Simulation summary

mercury indium chloride (HgInCl) in No. 139, Pb_In, 1 of 10 replaced by DFT (LDA) → near-Fermi-level density of states (DOS, window half-width ≈ 0.4 eV) 0.211 states/eV per atom
intermetallic UCoAl in No. 189 by DFT (r2SCAN) (remark: doubtful) → near-Fermi-level density of states (DOS, window half-width ≈ 0.4 eV) 0.996 states/eV per atom, spin polarization near the Fermi level 37.50 %, highest spin magnetic moment among all atomic sites 1.791 μ_B
barium iridium oxide (Ba2IrO4) in No. 139, In_Ir, 1 of 5 replaced by DFT (r2SCAN) → near-Fermi-level density of states (DOS, window half-width ≈ 0.4 eV) 0.418 states/eV per atom
zirconium titanium nitride (ZrTi7N8) in No. 65 by N12 → near-Fermi-level density of states (DOS, window half-width ≈ 0.4 eV) 0.443 states/eV per atom
intermetallic Ti2AgAl3 in No. 38 by DFT (PBEsol) → near-Fermi-level density of states (DOS, window half-width ≈ 0.4 eV) 0.648 states/eV per atom, spin polarization near the Fermi level -0.82 %, highest spin magnetic moment among all atomic sites 0.153 μ_B
lanthanum platinum telluride (La7Pt2Te2) in No. 44, K_La (3-fold site), 1 of 21 replaced by r²SCAN+SOC → near-Fermi-level density of states (DOS, window half-width ≈ 0.4 eV) 0.969 states/eV per atom
Sc4Ta2BC3 in No. 1 by DFT (PBEsol) → near-Fermi-level density of states (DOS, window half-width ≈ 0.4 eV) 0.480 states/eV per atom, shear modulus (VRH average) 99.15 GPa, VRH Young's modulus 239.9 GPa, max. Γ phonon freq. (computed cell) 686.0 1/cm, mixing energy relative to Sc2TaC2 and Sc2TaB2 in the C2/c structure -2.190 meV per atom, ν_VRH 0.210
tantalum iridium carbide (Ta4IrC2) in No. 11, V_Ta× (3-fold site), supercell of 28 atoms by DFT (r2SCAN) → near-Fermi-level density of states (DOS, window half-width ≈ 0.4 eV) 0.455 states/eV per atom
rhombohedral Sb in R-3m by DFT (r2SCAN) → near-Fermi-level density of states (DOS, window half-width ≈ 0.4 eV) 0.153 states/eV per atom
intermetallic Mg8AuAl2 in No. 71 by DFT (PBEsol) → near-Fermi-level density of states (DOS, window half-width ≈ 0.4 eV) 0.347 states/eV per atom, shear modulus (VRH average) 17.07 GPa, VRH Young's modulus 45.78 GPa, ν_VRH 0.341, longitudinal sound speed in the polycrystalline material 4.643 km/s, transverse sound velocity vt of the polycrystalline aggregate 2.281 km/s
NaTlSbCl6 in No. 149 by DFT (PBEsol) → near-Fermi-level density of states (DOS, window half-width ≈ 0.4 eV) 0.278 states/eV per atom
intermetallic Ag7Zn2Ga2 in No. 44 by DFT (PBEsol) → near-Fermi-level density of states (DOS, window half-width ≈ 0.4 eV) 0.248 states/eV per atom
intermetallic MgCu5 in No. 155 by DFT (r2SCAN) → near-Fermi-level density of states (DOS, window half-width ≈ 0.4 eV) 0.296 states/eV per atom
yttrium gallium nitride (Y3GaN) in No. 166, Al_Ga, 1 of 7 replaced by hybrid DFT (HSE06) → near-Fermi-level density of states (DOS, window half-width ≈ 0.4 eV) 0.331 states/eV per atom
YFe2GeP in No. 107, S_P, 1 of 5 replaced by HSEsol → near-Fermi-level density of states (DOS, window half-width ≈ 0.4 eV) 0.309 states/eV per atom
intermetallic Co3Ni3Cu in No. 160 by DFT (r2SCAN) → near-Fermi-level density of states (DOS, window half-width ≈ 0.4 eV) 0.897 states/eV per atom, spin polarization near the Fermi level -68.36 %, highest spin magnetic moment among all atomic sites 1.891 μ_B
scandium phosphide (Sc3P2) in No. 62, As_P (7-fold site), 1 of 16 replaced by DFT (PBEsol) → near-Fermi-level density of states (DOS, window half-width ≈ 0.4 eV) 0.757 states/eV per atom
Sc4BiTe3 in I4/mmm by DFT (r2SCAN) → near-Fermi-level density of states (DOS, window half-width ≈ 0.4 eV) 0.718 states/eV per atom
Mo2V2S5Te3 in No. 156, I_Te (site 1 of 3), 1 of 9 replaced by rVV10 → near-Fermi-level density of states (DOS, window half-width ≈ 0.4 eV) 0.442 states/eV per atom, spin polarization near the Fermi level -18.47 %, net spin magnetic moment per cell 4.24 μ_B, highest spin magnetic moment among all atomic sites 0.664 μ_B
intermetallic Ir3Rh in No. 194 by r²SCAN-L → near-Fermi-level density of states (DOS, window half-width ≈ 0.4 eV) 1.249 states/eV per atom
Mn2CoO6 in C2/m by rVV10 (remark: not the ground state) → near-Fermi-level density of states (DOS, window half-width ≈ 0.4 eV) 0.531 states/eV per atom, spin polarization near the Fermi level -13.83 %, highest spin magnetic moment among all atomic sites 2.526 μ_B
Sr5Ge2Sb in Fmmm, neutral Ge vacancy, 32-atom cell by DFT (PBEsol) → near-Fermi-level density of states (DOS, window half-width ≈ 0.4 eV) 0.458 states/eV per atom
manganese gold germanide (MnAu14Ge) in No. 38, V_Au× (site 6 of 7), supercell of 32 atoms by hybrid DFT (HSE06) → near-Fermi-level density of states (DOS, window half-width ≈ 0.4 eV) 0.297 states/eV per atom, spin polarization near the Fermi level -3.50 %, net spin magnetic moment per cell 8.729 μ_B, highest spin magnetic moment among all atomic sites 4.554 μ_B
Au4Si in C2221, Sn substituting for Si, 1 in 6 by vdW-DF-C09 → near-Fermi-level density of states (DOS, window half-width ≈ 0.4 eV) 0.170 states/eV per atom
Ta2NbWS8 in P-6m2, In substituting for W, 1 in 4 by r²SCAN+rVV10 (remark: doubtful: the cells may differ in a second way, such as a distortion that only some of them made, so their differences needn't come from the stated change) → near-Fermi-level density of states (DOS, window half-width ≈ 0.4 eV) 0.546 states/eV per atom
Ta2WSe4Te2 in No. 156, V_Se× (site 3 of 4), supercell of 36 atoms by BEEF-vdW (remark: doubtful: the cells may differ in a second way, such as a distortion that only some of them made, so their differences needn't come from the stated change) → near-Fermi-level density of states (DOS, window half-width ≈ 0.4 eV) 0.459 states/eV per atom
TiPdCuIn in F-43m, neutral Ti-on-Pd antisite, 32-atom cell by hybrid DFT (HSE06) → near-Fermi-level density of states (DOS, window half-width ≈ 0.4 eV) 0.536 states/eV per atom
intermetallic NiAgCu4Al2 in No. 160, Al_Ag×, supercell of 32 atoms by DFT (r2SCAN) → near-Fermi-level density of states (DOS, window half-width ≈ 0.4 eV) 0.299 states/eV per atom
intermetallic RuPtAl2 in No. 123, Au_Pt, 1 of 8 replaced by r²SCAN+rVV10 → near-Fermi-level density of states (DOS, window half-width ≈ 0.4 eV) 0.199 states/eV per atom
Sn6Sb2TeSe3 in No. 2 by DFT (r2SCAN) → near-Fermi-level density of states (DOS, window half-width ≈ 0.4 eV) 0.450 states/eV per atom
intermetallic Fe7Pt3Ni2 in No. 10 by hybrid DFT (HSE06) (remark: doubtful: the cells may be in different spin or electronic states, so their differences needn't come from the stated change) → near-Fermi-level density of states (DOS, window half-width ≈ 0.4 eV) 0.357 states/eV per atom, spin polarization near the Fermi level -56.56 %, highest spin magnetic moment among all atomic sites 3.291 μ_B
Y3IrPdAgIn3 in P3 by r²SCAN+D3(BJ) → near-Fermi-level density of states (DOS, window half-width ≈ 0.4 eV) 0.512 states/eV per atom